compound; symmetry; case; experiment; theory; result
TaSSe; -; nanosheet, 2L, parallel, top-layer Se over bottom-layer S; -; r2SCAN meta-GGA; theoretical band gap E_g 0.00 eV
cubic AlSb (aluminum antimonide); F-43m, #216; -; bulk modulus 58 GPa (zincblende); DFT (PBEsol); bulk modulus B 50 GPa